With r2SCAN+rVV10, we obtain for the reaction O-H* + ZnEt2 → O-ZnEt* + C2H6 (ZnEt2 = diethylzinc) at a full inhibitor layer of aniline (bound by aniline + OH* → C6H6N* + H2O; 4.2 per nm²) on amorphous HfO2 with 6.7 OH per nm² (1.19 nm² cell) (remark: one patch of a glass that a learned potential made) a partial charge of the reacting O atom at the transition state from Bader analysis of -1.30 e, a partial charge of the reacting H atom at the transition state from Bader analysis of 0.41 e, a partial charge of the reacting Zn atom at the transition state from Bader analysis of 0.91 e and a partial charge of the reacting C atom at the transition state from Bader analysis of -0.36 e.

With r2SCAN+rVV10, we obtain for the reaction [C2H3O2]* + RuCpEt(CO)2 → [C2H3O2]Ru(C5H5)Et(CO)* + CO (RuCpEt(CO)2 = dicarbonyl(cyclopentadienyl)(ethyl)ruthenium) at a full inhibitor layer of acetic acid (bound by AcOH + OH* → C2H3O2* + H2O; 3.4 per nm²) on amorphous SiO2 with 4.1 OH per nm² (1.45 nm² cell) (remark: an unconfirmed saddle; one patch of a glass that a learned potential made; the slab has a lower form) a partial charge of the reacting O atom at the transition state from Bader analysis of -1.21 e, a partial charge of the reacting Ru atom at the transition state from Bader analysis of 0.91 e and a partial charge of the reacting C atom at the transition state from Bader analysis of 1.05 e.